| compound | symmetry | system | method | remark | result |
|---|---|---|---|---|---|
| zinc-blende GaAs | F-43m, No. 216 | Pb_Ga | r²SCAN with HSE06 band edges | this method missed its lab check | highest stable defect charge state 1 e; lowest stable defect charge state 0.00 e |
| beta-Si3N4 | - | Se_N, Wyckoff 2c, CN = 3 (Si), d_avg = 1.73 Å | r²SCAN with HSE06 band edges | a further charge may be stable; this method missed its lab check | highest stable defect charge state 2 e; lowest stable defect charge state -1 e |
| ZB InAs | - | Ru_In | HSE | a further charge may be stable; this method missed its lab check | highest stable defect charge state 1 e; lowest stable defect charge state 0.00 e |
| molybdenite (MoS2) | P6_3/mmc, No. 194 | W_i | HSE | a lower state may be missing; this method missed its lab check | highest stable defect charge state 3 e |
| tellurobismuthite (Bi2Te3) | - | Ga_Bi | r²SCAN+rVV10 with HSE06 band edges | a further charge may be stable; a charge may not be stable; this method missed its lab check | highest stable defect charge state 0.00 e; lowest stable defect charge state -2 e |
| h-BN | P63/mmc | Si on B's site | HSE | this method missed its lab check | highest stable defect charge state 1 e; lowest stable defect charge state -1 e |
| Zn2SnO4 | P4122 | In on Zn's site, on the 4a site with 6 O neighbours at a mean 2.13 Å | r²SCAN with HSE06 band edges | a further charge may be stable; this method missed its lab check | highest stable defect charge state 1 e; lowest stable defect charge state 0.00 e |
| rutile MgF2 | - | La_Mg | r²SCAN with HSE06 band edges | a further charge may be stable; this method missed its lab check | highest stable defect charge state 1 e; lowest stable defect charge state 0.00 e |
| ordered Hf0.5Zr0.5O2 | P2_1, No. 4 | Sb_Zr, ordered phase of the alloy | DD-RSH-CAM | this method missed its lab check | highest stable defect charge state 1 e; lowest stable defect charge state -1 e |
| 2H-WSe2 | - | Fe_W | HSE | a further charge may be stable; this method missed its lab check | highest stable defect charge state 0.00 e; lowest stable defect charge state -2 e |
| ordered In0.125Al0.875N | Cm, No. 8 | W_i, ordered phase of the alloy | DD-RSH-CAM | a lower state may be missing; a further charge may be stable; this method missed its lab check | highest stable defect charge state 6 e; lowest stable defect charge state 0.00 e |
| zinc-blende InSb | - | Sn_In | DD-RSH-CAM | this method missed its lab check | highest stable defect charge state 1 e; lowest stable defect charge state 0.00 e |
| Mo-site Sb in free-standing 2H-MoSe2 single layer | - | - | dielectric-dependent range-separated hybrid r²SCAN | - | most positive thermodynamically stable charge 1 e; lowest thermodynamically stable charge state -1 e |
| rutile GeO2 | P42/mnm | In on Ge's site | r²SCAN with HSE06 band edges | a further charge may be stable; this method missed its lab check | highest stable defect charge state 0.00 e; lowest stable defect charge state -1 e |
| rutile SnO2 | P4_2/mnm, No. 136 | W_i | r²SCAN with HSE06 band edges | a lower state may be missing; the guest may have taken a host atom's site; a further charge may be stable | highest stable defect charge state 6 e |
| tetragonal BaTiO3 | P4mm, No. 99 | Mg_Ba | r²SCAN with HSE06 band edges | the perfect host is probably unstable at 0 K; the carriers may be the host's own; a charge may not be stable; a further charge may be stable | highest stable defect charge state 2 e |
| zircon (ZrSiO4) | - | Li_i | DD-RSH-CAM | a lower state may be missing; a further charge may be stable; this method missed its lab check | highest stable defect charge state 1 e; lowest stable defect charge state 0.00 e |
| α-AlF3 | - | C_i | HSE | a lower state may be missing; the guest may have taken a host atom's site; a further charge may be stable; this method missed its lab check | highest stable defect charge state 4 e |
| zinc-blende GaP | - | Ru_i | HSE | a lower state may be missing; a further charge may be stable; this method missed its lab check | highest stable defect charge state 2 e; lowest stable defect charge state -2 e |
| tungstenite (WS2) | P6_3/mmc, No. 194 | Nb_W | HSE | this method missed its lab check | highest stable defect charge state 0.00 e; lowest stable defect charge state -1 e |
| zinc indium gallium oxide ZnInGaO4 | R3m, No. 160 | Si_O, substitutional site 3a, first coordination shell 1 × Zn and 3 × In, average site-to-neighbour distance 2.13 Å | r²SCAN with HSE06 band edges | a lower state may be missing; a further charge may be stable | highest stable defect charge state 6 e; lowest stable defect charge state 3 e |
| α-GeTe | R3m, No. 160 | Mg_i | HSE | a further charge may be stable; a lower state may be missing; this method missed its lab check | highest stable defect charge state 2 e; lowest stable defect charge state 0.00 e |
| Si2ON2 | Cmc21 | Sn on Si's site | r²SCAN with HSE06 band edges | - | highest stable defect charge state 0.00 e; lowest stable defect charge state -2 e |
| wurtzite GaN | P63mc | interstitial W | r²SCAN with HSE06 band edges | a lower state may be missing; a further charge may be stable; a charge may not be stable | highest stable defect charge state 5 e |
| gamma-InSe | R3m, No. 160 | N_i | DD-RSH-CAM | a lower state may be missing; this method missed its lab check | highest stable defect charge state 0.00 e; lowest stable defect charge state -1 e |
| diamond (C) | - | W_C | DD-RSH-CAM | - | highest stable defect charge state 2 e; lowest stable defect charge state -1 e |
| ordered Sc0.125Al0.875N | Cm, No. 8 | Zr_Al, ordered compound, not a random alloy, Wyckoff site 2a, 4 × N at d_avg = 1.91 Å | HSE | this method missed its lab check | highest stable defect charge state 1 e; lowest stable defect charge state -1 e |
| zincite (ZnO) | - | Li_i | r²SCAN with HSE06 band edges | a lower state may be missing | highest stable defect charge state 1 e; lowest stable defect charge state 0.00 e |
| B-Ta2O5 | - | W_i | r²SCAN with HSE06 band edges | a lower state may be missing; a further charge may be stable | highest stable defect charge state 6 e; lowest stable defect charge state 0.00 e |
| bixbyite Sc2O3 | - | Ge_Sc, Wyckoff 8a site, 6-fold coordinated by O, mean neighbour distance 2.12 Å | DD-RSH-CAM | this method missed its lab check | highest stable defect charge state 1 e; lowest stable defect charge state -1 e |
| Zn4SeS3 | P-43m | As on Se's site, an ordered alloy | r²SCAN with HSE06 band edges | this method missed its lab check | highest stable defect charge state 1 e; lowest stable defect charge state -1 e |
| YAl3N4 | Cm | P on Al's site, an ordered alloy, on the 2a site with 4 N neighbours at a mean 1.96 Å | r²SCAN with HSE06 band edges | a charge may not be stable; a further charge may be stable | highest stable defect charge state 2 e; lowest stable defect charge state -3 e |